Calculated properties

CuLu<sub>2</sub>NaSe<sub>4</sub> (P2/m), (001) facet; r²SCAN+rVV10; γ<sub>surf</sub>: 0.42 J/m2
rubidium tin bromide (Pnma), (010) facet, against: TiO2; r²SCAN+rVV10; semilocal ionization energy: 4.40 eV; χ (semilocal DFT): 3.17 eV
CaSn3F12 (P1); HSE06; calculated band gap: 4.70 eV
Mg<sub>2</sub>Bi<sub>2</sub>Ca<sub>2</sub>O<sub>9</sub> (P-3c1), ion: Cu, by: interstitial, directions: 1; a learned potential (on structures that it relaxed and DFT didn't); ML-potential diffusion barrier for interstitial copper along the most favourable path: 0.86 eV